Calculated properties

compound & theory & d$_{min}$ (film–substrate) [angstrom] & interface dipole [eV] \\
\hline
fcc Al (111) on top of cubic Li$_{2}$Se (111) & r2SCAN+rVV10 & 2.65 & 1.07 \\